We ran harmonic transition-state theory on r2SCAN+rVV10//rev-vdW-DF2 on the dissociation of adsorbed CH3OH into adsorbed CH3O and H on Cl-precovered Mo(110) (8.9 Cl atoms per nm²) (slab area 1.12 × 10⁻¹⁴ cm² per cell) (remark: the same calculation in rev-vdW-DF2 missed its lab check on clean surfaces' barriers; the layer rearranges into a higher form than its reference, and a lower one may exist) and found that its log10 of the backward rate constant in s⁻¹ (300 °C, per site at unit coverages) is -0.9.

We ran harmonic transition-state theory on RPBE//rev-vdW-DF2 on the reaction Ru(C2H5)Cp(CO)2* + H* → RuCp(CO)2* + C2H6* on Ru(10-15) (remark: an adsorbate's ring lies on the surface, and has nearly left its metal; a much lower path may exist) and found that its log10 of the backward rate constant in s⁻¹ (300 °C, per site at unit coverages) is -15.1.